When cubic NiCo2Se4 [Fd-3m] ((001) biaxial strain, ε_∥ = -3%, ε_⊥ = 0) is calculated with DFT (r2SCAN), the calculated E_g is 0.0 eV.
When trigonal BeNiO2 [P3m1] is calculated with SevenNet-0 (machine-learned potential) (remark: without LO-TO splitting), the highest optical phonon frequency at Γ is 737 cm^-1.
We ran PET-OMat-S (machine-learned potential) on tetragonal Ni3Cu3Al2 [P-4m2] and found that its Voigt–Reuss–Hill shear modulus is 62.29 GPa, its Hill Young's modulus E_H is 165.1 GPa, its elastic stiffness constant C11 is 214.9 GPa, its elastic stiffness constant C12 is 112.2 GPa, its elastic stiffness constant C13 is 143.4 GPa and its elastic stiffness constant C33 is 186.8 GPa.
When chalcopyrite CuGaSe2 [I-42d] is calculated with r²SCAN+D4, the lowest zone-center optical phonon frequency (negative if imaginary) is 64.60 cm^-1.
We ran PBE0@PBE on orthorhombic ordered Cd0.5Mg0.25Zn0.25S [P2221] and found that its calculated E_g is 3.6 eV.
When hexagonal NaCl [P63mc] (lattice fixed to that of AgCl) is calculated with DFT (PBE), the average nearest-neighbor distance is 2.617 Å and the average distance from the Na site to its 4 nearest neighbors is 2.622 Å.
When RbSnF3 [Pm-3m] is calculated with DFT (PBE), the m_e* is 0.40 m_e.
When monoclinic Ir2CoNiSi4 [Pm] (strained +1.8% in shear between [001] and [010]) is calculated with DFT (PBE), the average nearest-neighbor distance is 2.347 Å, the d_min(Si–first shell) is 2.306 Å and the maximum first-shell bond length around silicon is 2.779 Å.
When trigonal ordered Cd0.5Hg0.5Te [P3m1] (P3m1-type order, 12% pairs of dissimilar atoms) is calculated with SCAN (remark: doubtful: it includes the strain energy of another functional's geometry), the energy difference ΔE with respect to the P3m1 arrangement having 38% dissimilar-atom pairs is -1.881 meV per atom.
When orthorhombic ordered MgSn0.5Si0.5N2 [Aem2] is calculated with DFT (PBEsol), the average volume per atom is 12 Å^3/atom.
We ran DFT (r2SCAN) on trigonal NbWSSe3 [P3m1] ((0001) biaxial strain, ε_∥ = +3%, ε_⊥ = 0) and found that its calculated E_g is 0.0 eV.
We ran DFT (PBEsol) on FeCr2O4 [Fd-3m] (remark: doubtful) and found that its DOS near E_F (about ±0.4 eV) is 0.451 states/eV per atom and its spin polarisation near the Fermi level is 85.59 %.